Simulation summary

## SiH3N(CH3)2 adsorbed on Ni/Si-terminated NiSi(111) precovered with 7.8 Ni per nm², 1.16 nm² cell
rev-vdW-DF2 results
remark: an adsorbed state may be short-lived; it may split as it lands
shortest bond from adsorbate N to surface Ni: 2.12 Å
shortest bond from adsorbate Si to surface Ni: 2.19 Å
shortest bond from adsorbate H to surface Ni: 1.57 Å
C-N bond length within the adsorbate: 1.48 Å
N-Si bond length within the adsorbate: 1.83 Å
longest Si-H bond length within the adsorbate: 1.72 Å